With r2SCAN, we obtain for ScNi₅Si₂ (Immm) a density of electronic states at εF of 0.49 per eV per atom.
With r2SCAN, we obtain for Ta3W3B4 (Amm2) a density of electronic states at εF of 0.31 per eV per atom.
With r2SCAN, we obtain for YMg₃Zn₄ (P4/mmm) a density of electronic states at εF of 0.43 per eV per atom.
Calculations on Ti2CoRh (P4/mmm) with r2SCAN yield a density of electronic states at εF of 0.75 per eV per atom.